transition-state theory on optB88-vdW//r²SCAN+rVV10 (no better than guessing on published processes) predicts that the initial uptake of bis(ethylcyclopentadienyl)ruthenium after the inhibitor butylphosphonic acid (100 Pa; a layer with a one-molecule gap in each cell wherever it stays) on clean Ru(0001) slab relative to AlN(0001) with NH3 on one quarter of the topmost Al atoms and NH2 on all the others (precursor partial pressure 10 Pa) (remark: r2SCAN+rVV10 missed its lab check on sticking probabilities; first steps on ideal surfaces, not a film's selectivity; this approach missed its lab check on selectivity; uptake on AlN may be too low; uptake on Ru(0001) is rough) has a lg of the substrate-to-substrate uptake rate ratio, Ru(0001) divided by AlN, T = 150 °C of 14.3 and a lg of the substrate-to-substrate uptake rate ratio, Ru(0001) divided by AlN, T = 250 °C of 11.3.